DFT results

monoclinic ZrO2 (P21/c), C on O's site next to interstitial F | HSE06 (remark: C_O–F_i(+4) can rearrange into a lower defect; C_O–F_i(+3) can rearrange into a lower defect; C_O–F_i can rearrange into a lower defect) | transition level ε(4+/3+) measured from the VBM 1.96 eV | transition level ε(4+/3+) measured down from the CBM 3.25 eV
SrGe2O5 (P-1), (100) surface, ending in O over Sr | r²SCAN | outward relaxation of surface O atoms relative to the slab center -0.24 Å
BaSrZnWO6 (Fm-3m, #225), random substitutional alloy | r²SCAN (remark: The cell didn't keep the structure that is given, since the atoms of one kind of site moved 0.11 Å together, so its values are those of a distorted form) | formation energy -2.70 eV/atom
Cd3VCl8 (R-3m) | HSE06 | calculated electronic band gap of a single layer 3.52 eV
Hf5CN4 (R-3m), (10-11) surface, ending in Hf over N, Hf, N, Hf and C | r²SCAN | electron work function 3.68 eV
H-type La2Si2O7, Va_O center, site 2i at 0.06 0.98 0.15 | HSE06 (remark: further charges may be stable) | transition level ε(2+/1+) measured from the VBM 2.78 eV | transition level ε(2+/1+) measured down from the CBM 4.10 eV | transition level ε(1+/0) measured from the VBM 3.41 eV | donor ionization energy (1+/0) 3.47 eV | acceptor ionization energy (0/1-) 6.11 eV | transition level ε(0/1-) measured down from the CBM 0.77 eV
BaCuSF (P4/nmm, #129), H_i center, in the growth that favours it most | r2SCAN with HSE06 band edges (remark: further charges may be stable) | energy of defect formation with the Fermi level at the gap centre 2.25 eV
CsLa(SO4)2 (P21/c), (10-2) surface, ending in 2 O over O, from the bulk band edges | r²SCAN | electron affinity χ 2.60 eV
EuRh2P2 (I4/mmm, #139), (001) facet, terminated by a half layer of Eu over P | r²SCAN | electron work function 2.33 eV
ε-MoO3, Nb_Mo center | r2SCAN+rVV10 with HSE06 band edges | zero-phonon line (ZPL) for electron capture at q = 0 2.10 eV | dFC (electron capture, initial charge state 0) 1.14 eV | avg. phonon energy (e⁻ capture at q = 0) 72 meV | S (Huang–Rhys, lower bound) for e⁻ capture at q = 0 15.9 | classical CC-diagram barrier to nonradiative electron trapping by a defect of charge 0 0.21 eV | luminescence band maximum for radiative capture of an electron by the defect with charge 0 0.97 eV
rhombohedral CuScO2, Mg_Sc center, in the growth that favours it most | r2SCAN with HSE06 band edges (remark: further charges may be stable) | defect formation energy of the -1 charge state for EF at the valence band edge 1.10 eV
La3In4Ge (I4/mcm, #140), (110) facet, terminated by La2In4 over 2 In | r²SCAN | electron work function 3.83 eV
KMgP3O9 (P-6c2), interstitial O, in the growth that favours it most | r2SCAN with HSE06 band edges (remark: further charges may be stable) | energy of defect formation with the Fermi level at the gap centre 1.43 eV
CaAs2O6 (P-31m, #162), neutral Va_As center, As-rich | r²SCAN | formation energy E_f 9.97 eV
CaAg2ZrF8 (I-4, #82), (100) facet, terminated by F over F and 2 F | r²SCAN | calculated energy gap at the surface 2.64 eV
monoclinic Y2O3 (C2/m, #12), Cl_O center, site 2a at 0 0 0, in the growth that favours it most | r2SCAN with HSE06 band edges | energy of defect formation with the Fermi level at the gap centre -0.53 eV